r²SCAN+rVV10 predicts that a wurtzite Al0.67Sc0.33N(0001) film sandwiched between two W(110) electrodes under short-circuit boundary conditions (8 cation planes thick, ordered alloy with zigzag chains of the rarer cation, bcc W strained to fit the film, abrupt single-domain model, with 1/3 N added for each outermost cation at its top interface, polarized away from the top interface, planes counted from the interface that the polarization points away from) (remark: not checked against measurements) has a cation ⟨q_Bader⟩ in cation layer 1 of 2.20 e, a cation ⟨q_Bader⟩ in cation layer 2 of 2.23 e, a cation ⟨q_Bader⟩ in cation layer 3 of 2.22 e, a cation ⟨q_Bader⟩ in cation layer 4 of 2.22 e, a cation ⟨q_Bader⟩ in cation layer 5 of 2.22 e and a cation ⟨q_Bader⟩ in cation layer 6 of 2.22 e.